Computed values

Crystal & Case & Theory & Remark & Energy relative to rutile [meV per formula unit] \\
\hline
α-PbO2-type TiO2 with 2 Gd for Ti and 1 O vacancy in 8 formula units & lowest arrangement found, stress-free & PBEsol & the same calculation in r2SCAN+rVV10 missed its lab check; the α-PbO2-type cell is probably only metastable; the α-PbO2-type cell is partly reconstructed; these methods wrongly put other TiO2 phases below rutile; the α-PbO2-type cell's phonons weren't tested & -117.7 \\
baddeleyite-type TiO2 with 2 Hf for Ti in 8 formula units & single quasirandom configuration, fully relaxed at zero pressure & LDA & not checked against measurements; these methods wrongly put other TiO2 phases below rutile; the baddeleyite-type cell's phonons weren't tested & -77.0 \\
gallium- and tantalum-doped TiO$_2$ anatase (2 Ga and 2 Ta in place of titanium in 8 formula units) & minimum-energy configuration among those examined, at zero applied stress & PBEsol & the same calculation in r2SCAN+rVV10 missed its lab check; these methods wrongly put other TiO2 phases below rutile & -29.7 \\
α-PbO2-type TiO2 with 2 Ca for Ti and 2 O vacancies in 8 formula units & lowest arrangement found, stress-free & HSE06 on r²SCAN+rVV10 geometries & the same calculation in r2SCAN+rVV10 missed its lab check; the rutile cell is probably only metastable; the rutile cell is partly reconstructed; the α-PbO2-type cell is probably only metastable; the α-PbO2-type cell is partly reconstructed; these methods wrongly put other TiO2 phases below rutile; the α-PbO2-type cell's phonons weren't tested & -63.8 \\
16-formula-unit anatase TiO$_2$ cell containing 1 substitutional Al_Ti and 1 interstitial H_i & minimum-energy configuration among those examined, at zero applied stress & r²SCAN+rVV10 & this method missed its lab check; the rutile cell can't hold a distortion that may lower it; these methods wrongly put other TiO2 phases below rutile & 9.9 \\
8-formula-unit cell of α-PbO$_2$-phase TiO$_2$ containing 1 Be and 1 W in place of Ti atoms & minimum-energy configuration among those examined, at zero applied stress & HSE06 on r²SCAN+rVV10 geometries & the same calculation in r2SCAN+rVV10 missed its lab check; the rutile cell is partly reconstructed; the α-PbO2-type cell is partly reconstructed; these methods wrongly put other TiO2 phases below rutile; the α-PbO2-type cell's phonons weren't tested & 2.7 \\
brookite TiO2 with 4 Zr for Ti in 8 formula units & one quasi-random cell, stress-free & PBEsol & the same calculation in r2SCAN+rVV10 missed its lab check; the brookite cell is partly reconstructed; these methods wrongly put other TiO2 phases below rutile; the brookite cell's phonons weren't tested & -79.5 \\
anatase TiO2 with 2 Zr for Ti in 8 formula units & one quasi-random cell, stress-free & LDA & the same calculation in r2SCAN+rVV10 missed its lab check; these methods wrongly put other TiO2 phases below rutile & -41.2 \\
α-PbO2-type TiO2 with 4 Sc for Ti and 4 Ta for Ti in 8 formula units & lowest arrangement found, stress-free & LDA & the same calculation in r2SCAN+rVV10 missed its lab check; these methods wrongly put other TiO2 phases below rutile; the α-PbO2-type cell's phonons weren't tested & -54.1 \\
anatase TiO2 with 1 Ca for Ti and 2 interstitial H in 8 formula units & lowest arrangement found, stress-free & PBEsol & the same calculation in r2SCAN+rVV10 missed its lab check; these methods wrongly put other TiO2 phases below rutile & -43.7 \\
anatase polymorph of TiO$_2$ with 1 O-site vacancy and substitution of 2 Ti by Sc per 16 formula units & minimum-energy configuration among those examined, at zero applied stress & LDA & the same calculation in r2SCAN+rVV10 missed its lab check; the rutile cell can't hold a distortion that may lower it; these methods wrongly put other TiO2 phases below rutile & -18.2 \\
brookite TiO2 with 1 Al for Ti and 1 F for O in 16 formula units & minimum-energy configuration among those examined, at zero applied stress & PBEsol & the same calculation in r2SCAN+rVV10 missed its lab check; these methods wrongly put other TiO2 phases below rutile; the brookite cell's phonons weren't tested & -34.2 \\